DFT results

| Crystal | Space group | Functional | Remark | d ln M/d ln V | Bulk modulus of elasticity [GPa] |
|---|---|---|---|---|---|
| B2Fe2Gd | I4/mmm | r2SCAN | - | 0.25 | 134 |
| As4CrNi3 | P2/m | r2SCAN | - | 1.39 | 129 |
| SbSc7 | Fm-3m | r2SCAN | - | 0.25 | 60.5 |
| GaVZn | P4/nmm | r2SCAN | - | 3.18 | 96.7 |
| HfMnCo | Imma | r2SCAN | - | 1.40 | 135 |
| Gd2PbPd2 | P4/mbm | r2SCAN | - | 0.02 | 87.3 |
| MoFe2Ni | I-4m2 | r2SCAN | - | 1.53 | 199 |
| Pd9PtV2 | P4/mmm | r2SCAN | - | 1.92 | 190 |
| Cu3F12Sb | Im-3m | r2SCAN | - | 0.06 | 91.7 |
| Fe6MnV | Pm-3 | r2SCAN | - | 0.94 | 145 |
| Fe2RhTi3 | P4/mmm | r2SCAN | - | 3.69 | 156 |
| ErCrB4 | Pbam | r2SCAN | 4f moments left out | 2.19 | 209 |
| AlMnPt2 | P4/mmm | r2SCAN | - | 0.46 | 186 |
| Co2TiIn | P4/mmm | r2SCAN | - | 1.49 | 139 |
| HfZrAg4 | P4/mmm | r2SCAN | - | 0.88 | 124 |
| Cr2RuTa3 | P4/mmm | r2SCAN | - | 4.68 | 238 |